DFT results

When BrI$_{3}$O$_{4}$Sc$_{4}$ [Cm] is calculated with r²SCAN+D3(BJ)-ATM, the volume is 21.8 Å³/atom.